Computed values

crystal & symmetry & theory & computed onset energy in excess of the band gap Eg [eV] & direct optical absorption onset E_onset at 10 μm⁻¹ [eV] & α_direct at λ = 589 nm [per μm] & theoretical maximum power conversion efficiency of a 0.5 μm thick solar cell from direct absorption [%] \\
\hline
sodium manganese rhodium sulfide Na3MnRh2S6 & C2/m & r2SCAN shifted to the HSE06 gap & 0.08 & 1.10 & 12 & 22.5 \\
strontium chromium oxide SrCrO3 & P2_1/m & r2SCAN+U shifted to the HSE06 gap & 0.19 & 2.29 & 0.79 & 20.0 \\
ScSeS & C2/m & r2SCAN shifted to the HSE06 gap & 1.03 & 2.35 & 4.9 & 8.8 \\
barium sulfide BaS3 & P-42_1m & r2SCAN+rVV10 shifted to the HSE06 gap & 0.14 & 3.64 & 0.00 & 9.6 \\
Rb3KLi2Bi2 intermetallic & P3m1 & r2SCAN+rVV10 shifted to the HSE06 gap & 0.21 & 1.90 & 25 & 14.9 \\
titanium rhodium bismuth antimonide Ti2Rh2BiSb & Pm & r2SCAN shifted to the HSE06 gap & 0.63 & 2.23 & 2.2 & 16.5 \\
MnTi2(PO4)3 & R-3c & r2SCAN+U shifted to the HSE06 gap & 0.01 & 0.46 & 0.00 & 3.0 \\
thallium strontium uranium selenide Tl3Sr2USe6 & C2/m & r2SCAN+rVV10 shifted to the HSE06 gap & 0.24 & 2.58 & 2.7 & 20.9 \\
thallium neptunium tungsten oxide TlNpWO6 & C2/m & r2SCAN shifted to the HSE06 gap & 0.58 & 3.19 & 0.47 & 12.4 \\
silver copper zirconium selenide AgCuZrSe3 & P2_1/m & r2SCAN shifted to the HSE06 gap & 0.46 & 2.09 & 10 & 20.4 \\
rubidium copper molybdenum bromide RbCu2MoBr8 & P-1 & r2SCAN+U+rVV10 shifted to the HSE06 gap & 0.06 & 1.66 & 5.4 & 30.8 \\
rubidium neptunium nitride RbNpN2 & C2/m & r2SCAN shifted to the HSE06 gap & 0.03 & 2.46 & 0.00 & 19.3 \\